DFT results

formula & space group & functional & remark & result \\
\hline
Gd2Pt3InGa4 & Cmc21 & r2SCAN & - & average volume of gadolinium atoms by Bader partitioning 16.9 Å³; average volume of platinum atoms by Bader partitioning 24.4 Å³; average volume of indium atoms by Bader partitioning 18.9 Å³; average volume of gallium atoms by Bader partitioning 15.4 Å³ \\
hexagonal Ti3Rh2Ga3 & P-62m & r2SCAN & metallic, and in good metals electrons carry most of the heat & B/G 2.27; v_l 5.65 km/s; transverse speed of sound 2.98 km/s; average speed of sound 3.33 km/s; Debye temperature 397 K; theoretical minimum κ_L 1.0 W/m-K \\
rhombohedral Mg2MnTi3S8 & R-3m & r2SCAN & - & local magnetic moment on Mn 4.25 Bohr magnetons; local magnetic moment on Ti 0.61 Bohr magnetons \\
hexagonal MnTa3S6 & P6322 & r2SCAN & - & local magnetic moment on Mn 4.15 Bohr magnetons \\